NiIr5 (Cmmm) by r2SCAN → N(E_F) with SOC 1.01 per eV per atom, cohesion energy calculated with SO coupling 6.05 eV per atom
Ir2La3Ge4 (No. 12) by r2SCAN → N(E_F) with SOC 0.41 per eV per atom
PbOsO3 (Fd-3m) by r2SCAN → N(E_F) with SOC 0.41 per eV per atom
RhWV4 (No. 12) by r2SCAN → N(E_F) with SOC 0.57 per eV per atom, cohesion energy calculated with SO coupling 5.48 eV per atom
ScBa3Te2O9 (No. 164) by r2SCAN → N(E_F) with SOC 0.12 per eV per atom
Co2PbCsCl8 (No. 148) by r2SCAN+U+rVV10 → N(E_F) with SOC 0.40 per eV per atom
Ti6PtZn5 (Cmmm) by r2SCAN → N(E_F) with SOC 0.56 per eV per atom, cohesion energy calculated with SO coupling 3.75 eV per atom
RhNbTaTi (No. 99) by r2SCAN → N(E_F) with SOC 0.61 per eV per atom, cohesion energy calculated with SO coupling 6.32 eV per atom
Hf2Pd5Pt (Pbam) by r2SCAN → N(E_F) with SOC 0.11 per eV per atom
PdIr3Sc4 (No. 123) by r2SCAN → N(E_F) with SOC 0.41 per eV per atom
Zn3AuZr3 (No. 44) by r2SCAN → N(E_F) with SOC 0.64 per eV per atom
TlNiTc2O8 (C2/m) by r2SCAN+U → N(E_F) with SOC 0.33 per eV per atom
full-Heusler Ni2HfSn (Fm-3m) by r2SCAN → N(E_F) with SOC 0.48 per eV per atom
TaNbCo6 (Pmm2) by r2SCAN → N(E_F) with SOC 0.73 per eV per atom, cohesion energy calculated with SO coupling 5.25 eV per atom
Hf2ZrFeCu2Al3 (Amm2) by r2SCAN → N(E_F) with SOC 0.69 per eV per atom, cohesion energy calculated with SO coupling 4.93 eV per atom
PtFe2Sc6 (No. 71) by r2SCAN → N(E_F) with SOC 0.92 per eV per atom, cohesion energy calculated with SO coupling 4.59 eV per atom
BiPd3Ba (No. 74) by r2SCAN+rVV10 → N(E_F) with SOC 0.50 per eV per atom
ordered Au2Ga0.5Al0.5 (No. 14) by r2SCAN → N(E_F) with SOC 0.30 per eV per atom
PdIrSi2 (No. 26) by r2SCAN → N(E_F) with SOC 0.20 per eV per atom
BaMg9Au3 (C2/m) by r2SCAN → N(E_F) with SOC 0.45 per eV per atom
AgRh2Te4 (Fd-3m) by r2SCAN+rVV10 → N(E_F) with SOC 0.33 per eV per atom
Y2ZrTe4 (C2/m) by r2SCAN+rVV10 → N(E_F) with SOC 0.18 per eV per atom
V3SnAg2S6 (No. 189) by r2SCAN → N(E_F) with SOC 0.57 per eV per atom
TaVMn2 (P4/mmm) by r2SCAN → N(E_F) with SOC 0.23 per eV per atom, cohesion energy calculated with SO coupling 4.75 eV per atom
In2PtRhBa (No. 129) by r2SCAN → N(E_F) with SOC 0.44 per eV per atom
BaMgGaSn2 (I-4m2) by r2SCAN → N(E_F) with SOC 0.50 per eV per atom
Pt4Ca2Si3As (No. 115) by r2SCAN → N(E_F) with SOC 0.43 per eV per atom
Th4CSe3 (No. 65) by r2SCAN → N(E_F) with SOC 0.65 per eV per atom
SnCu14Ni (No. 38) by r2SCAN → N(E_F) with SOC 0.32 per eV per atom
AuTa4SiC2 (No. 187) by r2SCAN → N(E_F) with SOC 0.38 per eV per atom
CrBi2O6 (No. 136) by r2SCAN → N(E_F) with SOC 0.12 per eV per atom
ZnIr2B (No. 194) by r2SCAN → N(E_F) with SOC 0.35 per eV per atom, cohesion energy calculated with SO coupling 5.38 eV per atom